With transition-state theory on HSE06-D3(BJ)//r2SCAN+rVV10, we obtain for the reaction O-H* + Ru(EtCp)(NC4H4) → O-Ru(EtCp)* + pyrrole (Ru(EtCp)(NC4H4) = (ethylcyclopentadienyl)(pyrrolyl)ruthenium) on methylated amorphous SiO2 (a model of SiOCH), with 2.8 Si-CH3 and 1.4 OH per nm² (1.45 nm² cell, gas at 10 Pa) (remark: r2SCAN+rVV10 missed its lab check on sticking probabilities; one patch of a glass that a learned potential made; the slab may have a lower form) a Arrhenius activation energy of the reaction from the adsorbed state (250 °C) of 1.41 eV, a log10 of the rate constant of the reaction from the adsorbed state in s⁻¹ (250 °C) of -1.3, a log10 of the reverse rate constant in s⁻¹ (250 °C) of 8.5 and a log10 of the reaction probability per collision (250 °C) of -10.7.